According to LDA, GeN4SiZn2 (Pc, no. 7) has a hole mass (harmonic mean over directions) of 1.032 m_e.